Simulation summary

compound; space group; case; functional; remark; result; expt.
In1 S2 Sc1; P6₃/mmc, no. 194; biaxial ε_∥ = -1%, (10-10) plane; MGGAC; -; directionally averaged hole effective mass (harmonic mean) 0.320 m₀; -
Al1 Ba2 Nb1 O6; Fm-3m, no. 225; biaxial ε_∥ = +2%, (111) plane; DFT-HSE06; doubtful: the result may have an error that comes from the set-up or the analysis; directionally averaged hole effective mass (harmonic mean) 1.253 m₀; -
Cs2PtTe2; Immm; -; vdW-DF; -; average electron effective mass 0.59 m₀; -
ZnPo; Fm-3m; -; PBEsol+SOC; -; "electronic DOS in a window of about ±0.2 eV centered on the Fermi energy 0.482 states/eV per atom; average Fermi velocity 7.862 10⁵ m/s; E − E_ZB 101.5 meV/atom"; -
O2 Pb1 Sn1; Pmmn, no. 59; -; r2SCAN+rVV10; -; "volumetric mass density 7.150 g cm⁻³; mean NN distance 2.118 angstrom; unit cell dimension a 3.736 angstrom; length of lattice vector b 6.203 angstrom; c-axis lattice parameter 7.174 angstrom; mean distance between the lead site and the 6 closest atoms 2.537 angstrom"; -
ordered TiCo₂Sn₀.₇₅Si₀.₂₅; R-3m, no. 166; -; DFT-r2SCAN; -; heat of formation -0.45 eV atom⁻¹; -
Al1 Hf1 Ta1; P6₃/mmc, no. 194; -; vdW-DF; -; bulk modulus K 140 GPa; -
LaZnGe; P63/mmc; -; optB88-vdW; -; average volume per atom 23.4 Å3/atom; -
LuAuO2; R-3m; -; DFT-PBEsol; -; theoretical bandgap 2.34 eV; -
Zr6TiV3Ag2; Cmcm; -; SevenNet-l3i5 (machine-learned potential); not the ground state; energy difference ΔE with respect to the I4mm ordered configuration 6.103 meV/atom; -
Ag2 O3 Si1; P2₁2₁2₁, no. 19; -0.8% axial strain in the [010] direction; r2SCANh; -; theoretical E_g^dir 1.738 eV; -
scheelite-type LuVO4; I41/a; -; DFT-r2SCAN; -; "unit cell dimension a 4.981 angstrom; c-axis lattice parameter 11.00 angstrom; volumetric mass density 7.053 g cm⁻³; mean NN distance 1.825 angstrom; smallest first-neighbour distance of vanadium 1.729 angstrom; first-shell V bond distance (max.) 1.729 angstrom"; LuVO4 (zircon type, I41/amd): density 6.23 g/cm³
Au4 Ca2 Ga1 Ge3; P-4m2, no. 115; +0.5% axial strain in the [001] direction; DFT (LDA); -; electronic DOS in a window of about ±0.2 eV centered on the Fermi energy 0.413 states/eV per atom; -
NiGaO3; P63/mmc; -; DFT-r2SCAN; -; "volumetric mass density 5.881 g cm⁻³; mean NN distance 1.938 angstrom; unit cell dimension a 3.138 angstrom; c-axis lattice parameter 11.68 angstrom; mean distance between the nickel site and the 6 closest atoms 2.022 angstrom"; -
Ca2Ga6SiGe; Amm2; -; DFT-r2SCAN; -; heat of formation -0.33 eV atom⁻¹; -
Nb1 Pd3 Zn2; P4/mmm, no. 123; -; PBEsol+SOC; -; electronic DOS in a window of about ±0.2 eV centered on the Fermi energy 0.400 states/eV per atom; -